Computed values

At the r²SCAN level, orthorhombic LaSc<sub>3</sub>N<sub>4</sub> (#65) (Imma site ordering, fraction of unlike pairs = 42%) (remark: doubtful: it includes the strain energy of another functional's geometry) shows an energy relative to the Cmmm order of 0.051 meV/atom.

According to EAM (force field), cubic TaMo (#221) has an energy relative to the Cmmm order of 21.48 meV/atom.

According to GFN1-xTB (tight binding), orthorhombic HfTi<sub>3</sub>O<sub>8</sub> (#71) has an energy relative to the Cmmm order of -0.834 meV/atom.

According to PBE+D3, SnSi3O8 (Cmmm) (Cmm2 order) (remark: doubtful: it includes the strain energy of another functional's geometry) has an energy relative to the Cmmm order of -0.002 meV/atom.

At the PW91 level, orthorhombic Y<sub>3</sub>AlN<sub>4</sub> (#65) (Immm site ordering, fraction of unlike pairs = 42%) (remark: doubtful: it includes the strain energy of another functional's geometry) shows an energy relative to the Cmmm order of 0.005 meV/atom.

According to AM05, YScIn2N4 (P2/m) (remark: doubtful: it includes the strain energy of another functional's geometry) has an energy relative to the Cmmm order of -23.28 meV/atom.

At the PBE+D3(BJ) level, orthorhombic MgZnO<sub>2</sub> (#46) shows an energy relative to the Cmmm order of -2.320 meV/atom.

At the PBEsol level, Mg4S2SeTe (P2/m) shows an energy relative to the Cmmm order of -24.24 meV/atom.

At the PBEsol level, orthorhombic SnGeO<sub>4</sub> (#71) (remark: doubtful: it includes the strain energy of another functional's geometry) shows an energy relative to the Cmmm order of -0.365 meV/atom.

At the r²SCAN level, rhombohedral VW (#166) (remark: doubtful: it includes the strain energy of another functional's geometry) shows an energy relative to the Cmmm order of 1.847 meV/atom.

According to PBE+D3, Na3RbF4 (Imma) (Imma order with 50% unlike pairs) has an energy relative to the Cmmm order of 67.66 meV/atom.

At the MACE-MPA-0 (machine-learned potential) level, tetragonal HfTa (#141) (remark: doubtful: it relaxed to a cell whose proportions differ from the given one's by over 8%) shows an energy relative to the Cmmm order of -3.739 meV/atom.

According to r²SCAN, tetragonal NbW (#141) (remark: doubtful: it includes the strain energy of another functional's geometry) has an energy relative to the Cmmm order of 0.649 meV/atom.

According to PBE, orthorhombic Nb<sub>3</sub>HfO<sub>8</sub> (#44) (remark: doubtful: it includes the strain energy of another functional's geometry) has an energy relative to the Cmmm order of -48.11 meV/atom.